Calculated properties

At the HSE06 hybrid DFT level, Re on Al's site in rhombohedral LaAlO3 [R-3c] shows a nearest-neighbour Re–O distance, charge state +1 of 1.98 angstrom, an off-centre displacement of the Re atom at charge +1 of 0.00 angstrom, a nearest-neighbour Re–O distance, charge state 0 of 2.02 angstrom, an off-centre displacement of the Re atom at charge 0 of 0.00 angstrom, a nearest-neighbour Re–O distance, charge state -1 of 2.05 angstrom and an off-centre displacement of the Re atom at charge -1 of 0.00 angstrom.
According to r2SCAN meta-GGA, an O atom (bonded to 1 In and 2 Ga; 3.37 Å from the defect) at an O vacancy holding two H (charge 0; as two H on metals; the missing O was bonded to 1 In, 1 Ga and 2 Zn; nearest metals Zn at 1.9 Å, Zn at 2.0 Å, In at 2.2 Å, Ga at 2.3 Å and Ga at 3.6 Å) in amorphous mixed oxide of indium, gallium and zinc in the atomic proportions 1:4:1 (remark: not checked against measurements; a learned potential made the glass; includes a lasting rearrangement of the glass; with the core hole its sign may differ) has an initial-state chemical shift of the O 1s binding energy from its mean in the defect-free film of 0.13 eV and an initial-state contribution to the O 1s binding energy shift, referenced to the same atom with no defect present of 0.01 eV.